DFT results

Formula & Space group & Case & Method & Remark & Result \\
\hline
InGa6AlN8 & P-4m2 & - & HSE06 & - & calculated maximum bandgap in the neighbourhood of the Fermi energy 2.754 eV; calculated gap between the highest occupied and lowest unoccupied levels 2.754 eV \\
lanthanum fluorosulfide & P6̄m2 & O_F defect, 1 in 18 & r²SCAN & - & cell parameter a 4.130 angstrom; length of lattice vector c 4.054 angstrom; avg. dopant–NN distance (3 neighbors) 2.251 angstrom; change in cell volume per atom 0.226 % \\
AlGa₂PSb₂ & P1 & neutral Al_Ga defect (site 3 of 4), 36-atom cell, from the pure elements & HSE06 & doubtful: it includes the strain energy of another functional's geometry & formation energy -0.3 eV \\
Pt₃S₃Se₂Te & P3m1 & neutral V_Te defect, 36-atom cell & r2SCAN+D3(BJ) & - & average nearest-neighbor outward relaxation at the defect site -0.008 angstrom; displacement d_max of the most displaced host atom 0.115 angstrom \\